r²SCAN run on Cs8Ta7SbF48 (R-3) finished: magnetization M = 0.00 μB per atom
r²SCAN run on Sc2TiAg3C2 (R-3m) finished: magnetization M = 0.00 μB per atom
r2SCAN+rVV10 run on MgAs2O6 (P-31m) finished: magnetization M = 0.00 μB per atom
r²SCAN run on Hg3OCl (C2/c) finished: magnetization M = 0.00 μB per atom
r2SCAN+D4 run on TaMoSe3Br (P3m1) finished: magnetization M = 0.00 μB per atom
r²SCAN run on YbGaSi (P-6m2) finished: magnetization M = 0.00 μB per atom
r²SCAN run on Mg2IrH4 (I4/mmm) finished: magnetization M = 0.00 μB per atom
r2SCAN+rVV10 run on Ca2P (R-3m) finished: magnetization M = 0.00 μB per atom
r2SCAN+rVV10 run on PrYCl6 (P-6) (remark: 4f moments left out) finished: magnetization M = 0.00 μB per atom
r²SCAN run on Ba3Nb8O21 (P63/mcm) (remark: the magnetic order is undecided) finished: magnetization M = 0.09 μB per atom
r2SCAN+rVV10 run on Na2CdSn (P4/nmm) finished: magnetization M = 0.00 μB per atom
r²SCAN run on β-BaCu2S2 finished: magnetization M = 0.00 μB per atom
r²SCAN run on Bi2InTe4I (C2/m) finished: magnetization M = 0.00 μB per atom
vdW-DF-cx run on Ag2BrCl (Amm2) finished: magnetization M = 0.00 μB per atom
HSE06+D3 run on In7Zr2Se6Cl9 (P-6) finished: magnetization M = 0.00 μB per atom
r2SCAN+rVV10 run on TaMoTe4 (Pm) finished: magnetization M = 0.00 μB per atom